Calculated properties

Compound & Symmetry & Case & Theory & Remark & Net moment [μB per atom] \\
\hline
inverse Heusler Mn$_2$FeAl & - & - & HSE06 & - & 2.81 \\
MnIn & P6/mmm & - & LAK & - & 1.83 \\
magnesium gadolinium platinum germanide (MgGdPtGe$_2$) & I-4m2, #119 & - & r2SCAN & - & 1.41 \\
BaVNiAs2 & I-4m2 & on the lattice of BaVNiP2 & LDA & - & 0.19 \\
intermetallic W$_3$Fe$_5$ & P4/mmm, #123 & pressurized to 3 GPa & LDA (VWN) & - & 1.11 \\
alpha-oxygen & C2/m, #12 & pressurized to 3 GPa & r2SCAN+D3(BJ)+SOC & - & 1.00 \\
Mn$_2$AsPSe$_8$ & P-1, #2 & - & MGGAC & - & 0.40 \\
CaInVF6 & P312 & -0.75% uniaxial strain along [0001] & r2SCAN & - & 0.22 \\
ZrTiV2S8 & C2/m & - & LDA & - & 0.11 \\
intermetallic FeRh$_2$In & P4/mmm, #123 & pressurized to 9 GPa & r2SCAN & - & 1.15 \\
tantalum vanadium iridium oxide (TaVIr$_2$O$_8$) & Immm, #71 & - & AM05 & - & 0.08 \\
LaFeCo2 & R-3m & - & r2SCAN & - & 1.19 \\
intermetallic Pd$_5$Ni & P4/mmm, #123 & - & r2SCAN & - & 0.46 \\
Cu$_2$SnSiO$_6$ & Pmm2, #25 & - & PBEsol+SOC & not the ground state & 0.19 \\
SrCuO$_6$I & P312, #149 & ε_[1-100] = +0.75%, uniaxial & PBEsol+SOC & - & 0.22 \\
RuAuBi2O6 & R3 & - & PBEsol & - & 0.03 \\